Calculated properties

crystal	symmetry	method	mean electron mass [electron masses]
YMnInTe3	Pnma	r2SCAN+rVV10	1.60